ZrSe2 (space group P42/nmc) was studied in DFT-PBEsol (remark: doubtful), where its directional harmonic mean hole mass ⟨1/m_h*⟩⁻¹ equals 0.244 m_e.